Calculated properties

With r2SCAN, we obtain for Al-site Sc (Sc_Al) in delafossite silver aluminum oxide (space group R-3m, No. 166) (1 out of 7) a unit-cell parameter a of 2.926 Å, a c of 18.41 Å, an average distance from the dopant site to its 6 nearest neighbors of 2.083 Å and an atomic volume change ΔΩ/Ω0 of 3.402 %.

With LDA, we obtain for In-site Ge (Ge_In) (site 1 of 5) in In5GaP6 (space group Pm, No. 6) (1 out of 10) a unit-cell parameter a of 7.038 Å, a lattice constant b of 4.066 Å, a c of 9.891 Å, an average distance from the dopant site to its 4 nearest neighbors of 2.389 Å and an atomic volume change ΔΩ/Ω0 of -0.810 %.

Calculations on O-site H (H_O) in magnesite (magnesium carbonate) (1 out of 18) with PBEsol yield a unit-cell parameter a of 4.624 Å, a c of 15.07 Å, an average distance from the dopant atom to the nearest neighboring atom of 1.112 Å and an atomic volume change ΔΩ/Ω0 of 0.530 %.

Calculations on ordered W0.75Mo0.25 (space group Immm, No. 71) with PBE yield a unit-cell parameter a of 3.179 Å, a lattice constant b of 4.501 Å, a c of 8.988 Å, a mass per unit volume of 16.72 g cm⁻³, an average nearest-neighbor distance of 2.752 Å and a smallest interatomic separation of 2.752 Å.

Calculations on Na2ThF6 (space group P-62m, No. 189) with r2SCAN yield a unit-cell parameter a of 5.947 Å and a c of 3.822 Å.

With PBEsol, we obtain for O-site Cl (Cl_O) in B3 zinc(II) oxide (12.5% Cl-doped) a unit-cell parameter a of 4.678 Å, an average distance from the dopant site to its 4 nearest neighbors of 2.348 Å and an atomic volume change ΔΩ/Ω0 of 8.570 %.

Calculations on I substituting for Se in ZrSSe (space group P-6m2) (1 in 8) with PBE+D3(BJ) yield a unit-cell parameter a of 3.603 Å, a c of 12.46 Å, an average distance from the dopant site to its 3 nearest neighbors of 2.955 Å and an atomic volume change ΔΩ/Ω0 of 1.917 %.

With PBEsol, we obtain for C2Si3 (space group Cm, No. 8) a unit-cell parameter a of 17.10 Å, a lattice constant b of 3.142 Å, a c of 4.604 Å and a β (conventional cell) of 105.5 degrees.